DFT results

At the DFT (LDA) level, a sheet of Bi1 Br2 O2 Sb1 (remark: doubtful: it includes the strain energy of another functional's geometry) shows a mixing enthalpy ΔH_mix with respect to BiOBr and SbOBr in the same 2D structure of -11.17 meV/atom.